Computed values

Calculations on a Ga atom (bonded to 4 O; 3.75 Å from the defect) at interstitial H (charge +1; as a hydroxyl; nearest metals In at 2.6 Å, Zn at 2.7 Å, In at 2.8 Å, Zn at 2.9 Å and In at 3.0 Å) in amorphous In-Ga-Zn oxide (In:Ga:Zn = 1:2:1) with HSE06 on r2SCAN geometries (remark: such values missed their lab check; a learned potential made the glass) yield a ⁷¹Ga quadrupole coupling constant (C_Q) of 20.1 MHz.